DFT results

Formula & Symmetry & Functional & B$_0$ [GPa] \\
\hline
MgZn$_2$Se$_3$ & P3m1 & PET-OMAD-S (machine-learned potential) & 56 \\